We ran DFT-r2SCAN on the 11 O atoms (those within 4 Å of the defect) at an O vacancy holding one H (charge +1; as H on metal; the missing O was bonded to 1 In and 3 Zn; nearest metals Zn at 1.9 Å, In at 1.9 Å, Zn at 2.0 Å, Zn at 3.1 Å and Zn at 3.2 Å) in InGaZnO4 in a low-density amorphous state at 4.75 g/cm³ (remark: not checked against measurements; a learned potential made the glass; without the cell's charged background, about 0.2 eV higher per unit of positive charge) and found that its average initial-state O 1s core-level binding energy shift relative to the same atoms in the defect-free structure is 0.03 eV.